| Compound | Space group | System | Theory | Resistivity ρ at 300 K [micro-ohm cm] |
|---|---|---|---|---|
| La2AsTe | R-3m | - | r²SCAN | 29.0 |
| Sc2ZrAlC | P4/mmm | - | r²SCAN | 24.8 |
| MoN | P63/mmc | -0.75% uniaxial strain along [0001] | r²SCAN | 18.8 |
| Ta2WMo2C5 | P3m1 | - | r²SCAN | 39.1 |
| MoNbCSn | P-3m1 | - | GGA-PBEsol | 30.7 |
| MoRu2 | C2/c | using the MoNi2 cell parameters | GGA-PBEsol | 9.5 |
| ordered W2.5Mo0.5Si | P-4m2 | - | GGA-PBEsol | 13.8 |
| TaNb2Pt3 | P4/mmm | - | r²SCAN | 10.9 |